DFT results

| Formula | Symmetry | Case | Theory | Remark | Result |
|---|---|---|---|---|---|
| Sn4GaMg3 | Pmmm | - | optB88-vdW | doubtful | density of states N(E) averaged over approximately EF ± 0.4 eV 0.426 states/eV per atom |
| CaRuO3 | P6322 | - | HSE06 | - | density of states N(E) averaged over approximately EF ± 0.4 eV 0.420 states/eV per atom; Hill shear modulus 56.62 GPa; E_VRH 146.8 GPa; stiffness matrix element C11 156.8 GPa; stiffness matrix element C12 85.93 GPa; stiffness matrix element C13 61.65 GPa |
| CaLa2Ni4Ga2 | C2/m | Cu substituting for Ni (4-fold site), 1 in 12 | r2SCAN+rVV10 | - | density of states N(E) averaged over approximately EF ± 0.4 eV 0.611 states/eV per atom |
| Cu2Ru3TaTi4 | Cm | neutral titanium on the ruthenium site (next to 3 Ta and 5 Ti), cell size N_atoms = 30 | HISS | - | density of states N(E) averaged over approximately EF ± 0.4 eV 0.550 states/eV per atom |
| Ti4SrO8 | R-3m | - | r²SCAN | - | density of states N(E) averaged over approximately EF ± 0.4 eV 0.587 states/eV per atom |
| Sc6P3Sb2Bi | C2/m | - | LDA (VWN) | - | density of states N(E) averaged over approximately EF ± 0.4 eV 0.316 states/eV per atom |
| IrCuS3 | C2/m | - | LDA | - | density of states N(E) averaged over approximately EF ± 0.4 eV 0.483 states/eV per atom |
| ScY2LaP4 | P2/m | neutral scandium self-interstitial, cell size N_atoms = 32 | PBEsol | - | density of states N(E) averaged over approximately EF ± 0.4 eV 0.253 states/eV per atom |
| SnSi3C | Imm2 | - | r2SCAN+SOC | - | density of states N(E) averaged over approximately EF ± 0.4 eV 0.078 states/eV per atom |
| Zn2CaSrSi2 | P-3m1 | - | OFR2 | - | density of states N(E) averaged over approximately EF ± 0.4 eV 0.254 states/eV per atom |
| AlCuV | I4mm | neutral hydrogen interstitial, cell size N_atoms = 27 | OFR2 | - | density of states N(E) averaged over approximately EF ± 0.4 eV 0.522 states/eV per atom |
| ZnFe8 | I4/mmm | neutral missing iron atom (14-fold site), cell size N_atoms = 27 | r²SCAN | - | density of states N(E) averaged over approximately EF ± 0.4 eV 0.665 states/eV per atom; spin polarisation of the electronic states near the Fermi level -52.74 %; total magnetic moment per cell 60.34 Bohr magnetons; highest spin moment of any atom 2.884 Bohr magnetons |
| Pd2Co2Ti3As4 | Pm | neutral missing cobalt atom (11-fold site), cell size N_atoms = 33 | HSE06 | - | density of states N(E) averaged over approximately EF ± 0.4 eV 0.332 states/eV per atom |
| Ga7Fe5Sc | Cm | neutral scandium on the gallium site (next to 5 Fe, 5 Ga and 2 Sc), cell size N_atoms = 26 | r²SCAN | - | density of states N(E) averaged over approximately EF ± 0.4 eV 0.453 states/eV per atom; spin polarisation of the electronic states near the Fermi level -14.10 %; total magnetic moment per cell 21.02 Bohr magnetons; highest spin moment of any atom 2.677 Bohr magnetons |
| AlPt6Mg5 | Immm | iron substitutional on platinum (13-fold site), substituted fraction x = 1/12 | HSE06 | - | density of states N(E) averaged over approximately EF ± 0.4 eV 0.209 states/eV per atom; spin polarisation of the electronic states near the Fermi level -9.03 %; total magnetic moment per cell 2.746 Bohr magnetons; highest spin moment of any atom 3.227 Bohr magnetons |
| WB2 | R-3m | neutral B interstitial, 36-atom cell | PBEsol | - | density of states N(E) averaged over approximately EF ± 0.4 eV 0.249 states/eV per atom |
| SnSc4N2S | P-6m2 | neutral nitrogen on the sulfur site, cell size N_atoms = 32 | LDA | - | density of states N(E) averaged over approximately EF ± 0.4 eV 0.345 states/eV per atom |
| BiRu2O6 | P-31m | neutral missing oxygen atom, cell size N_atoms = 27 | HSE06 | - | density of states N(E) averaged over approximately EF ± 0.4 eV 0.368 states/eV per atom |
| Sr2Rh4InAs3 | P-4m2 | - | OFR2 | - | density of states N(E) averaged over approximately EF ± 0.4 eV 0.604 states/eV per atom |
| LaFeO3 (lanthanum ferrite) | Imma | sulfur substitutional on oxygen (5-fold site), x_S = 16.7% | r²SCAN | doubtful: the average over energy may be far from the value at the Fermi level itself, and can even change the other way | density of states N(E) averaged over approximately EF ± 0.4 eV 0.189 states/eV per atom; spin polarisation of the electronic states near the Fermi level -57.61 % |
| In5CN4 | I4/m | - | vdW-DF-cx | - | density of states N(E) averaged over approximately EF ± 0.4 eV 0.395 states/eV per atom |
| A15 AlV3 | - | iron substitutional on aluminum, substituted fraction x = 1/8 | r²SCAN | - | density of states N(E) averaged over approximately EF ± 0.4 eV 1.137 states/eV per atom; spin polarisation of the electronic states near the Fermi level -12.77 %; total magnetic moment per cell 10.06 Bohr magnetons; highest spin moment of any atom 1.996 Bohr magnetons |
| CuAuRh2Mg4 | R-3m | neutral missing gold atom, cell size N_atoms = 32 | HSE06 | - | density of states N(E) averaged over approximately EF ± 0.4 eV 0.309 states/eV per atom |
| Pt2In3 | P-3m1 | Pb substituting for In (6-fold site), 1 in 18 | PBEsol | - | density of states N(E) averaged over approximately EF ± 0.4 eV 0.277 states/eV per atom |
| Co2Ga3 | P-3m1 | neutral Ga interstitial, 30-atom cell | r2SCAN+SOC | - | density of states N(E) averaged over approximately EF ± 0.4 eV 0.582 states/eV per atom |
| Ni3AuBi8 | R-3 | - | WC | - | density of states N(E) averaged over approximately EF ± 0.4 eV 0.504 states/eV per atom |
| cubic titanium trialuminide | - | palladium substitutional on titanium, substituted fraction x = 1/8 | r²SCAN | - | density of states N(E) averaged over approximately EF ± 0.4 eV 0.438 states/eV per atom |
| CuYSi | P63/mmc | - | AM05 | - | density of states N(E) averaged over approximately EF ± 0.4 eV 0.484 states/eV per atom |
| Zr4Al4Te3Se | I4mm | - | r²SCAN | - | density of states N(E) averaged over approximately EF ± 0.4 eV 0.650 states/eV per atom; formation energy referenced to the P4/nmm phases of AlZrTe and AlZrSe 11.49 meV atom⁻¹ |
| Y4SeS2 | R-3m | P substituting for S, 1 in 8 | r²SCAN | - | density of states N(E) averaged over approximately EF ± 0.4 eV 0.540 states/eV per atom |
| Pd2In3 | P-3m1 | As substituting for In (6-fold site), 1 in 18 | HISS | - | density of states N(E) averaged over approximately EF ± 0.4 eV 0.255 states/eV per atom |
| TaV5Nb | P-1 | - | LDA | - | density of states N(E) averaged over approximately EF ± 0.4 eV 1.515 states/eV per atom |